1. gamma-triphosphorus pentanitride, +2.4% biaxial strain in the (001) plane: PBEsol maximum distance from N to its first-shell neighbors 1.775 Å, lattice strain perpendicular to the (001) planes -0.760 %
2. Ca4HfN4 (P-1): r²SCAN maximum distance from N to its first-shell neighbors 2.082 Å
3. HfZr2Ti3N6 (Cm), -3% biaxial strain in the (001) plane: r²SCAN maximum distance from N to its first-shell neighbors 2.317 Å, lattice strain perpendicular to the (001) planes 1.860 %
4. HfMoN2 (Imm2), -1.5% uniaxial strain along [100]: PBE maximum distance from N to its first-shell neighbors 2.284 Å, average lateral strain 0.349 %
5. ordered W0.5Mo0.5N (Pmm2), -1% uniaxial strain along [100]: r²SCAN maximum distance from N to its first-shell neighbors 2.238 Å, average lateral strain 0.225 %
6. YSc5N6 (Pmmm): r²SCAN maximum distance from N to its first-shell neighbors 2.368 Å
7. ordered Zr0.25Ti0.75N (C2/m), +0.75% uniaxial strain along [001]: PBE maximum distance from N to its first-shell neighbors 2.256 Å, average lateral strain -0.190 %
8. Sc3Al2InN6 (C2/m), -1.5% biaxial strain in the (001) plane: PBEsol maximum distance from N to its first-shell neighbors 2.334 Å, lattice strain perpendicular to the (001) planes 0.947 %